Computed values

formula & space group & case & method & BE relative to the VBM [eV] \\
\hline
CaV2O6 & C2/m & V 2p3/2 core level & HSE06 & 514.11 \\